{"formula": "BiInTe", "sg": "No. 62", "xc": "HSE06 hybrid DFT", "calculated band gap [eV]": 0.96}
{"formula": "ordered Mg0.8Zn0.2Se", "sg": "No. 160", "xc": "HSE06 hybrid DFT", "calculated least direct gap [eV]": 3.01}
{"formula": "BaO3", "sg": "No. 41", "xc": "HSE06 hybrid DFT", "calculated least direct gap [eV]": 4.45, "calculated band gap with spin-orbit coupling [eV]": 4.45}
{"formula": "NaScCl4", "sg": "No. 60", "xc": "HSE06 hybrid DFT", "calculated least direct gap [eV]": 5.45, "density [g/cm³]": 2.20, "energy above competing phases [meV/atom]": 6}
{"formula": "LiGe2N3", "sg": "No. 36", "case": "temperature: 300", "xc": "HSE06 hybrid DFT", "lattice thermal conductivity along c at 300 K by the Boltzmann equation in HSE06 [W/(m K)]": 56.73}
{"formula": "Y2Co2Zn", "sg": "No. 71", "xc": "DFT (PBEsol)", "formation energy [eV/atom]": -0.29}
{"formula": "Hg2ZnSe3", "sg": "Imm2", "case": "temperature: 300", "xc": "r2SCAN+rVV10", "remark": "without scattering by electrons", "lattice thermal conductivity in its best direction at 300 K by the Boltzmann equation in r2SCAN [W/(m K)]": 0.91, "mean lattice thermal conductivity with one isotope of each element at 300 K by the Boltzmann equation in r2SCAN [W/(m K)]": 0.63, "lattice thermal conductivity along a at 300 K by the Boltzmann equation in r2SCAN [W/(m K)]": 0.91, "lattice thermal conductivity along b at 300 K by the Boltzmann equation in r2SCAN [W/(m K)]": 0.44, "lattice thermal conductivity along c at 300 K by the Boltzmann equation in r2SCAN [W/(m K)]": 0.53}
{"formula": "Ni4Ta2O9", "sg": "No. 165", "xc": "r2SCAN meta-GGA", "volume [Å³/atom]": 10.5}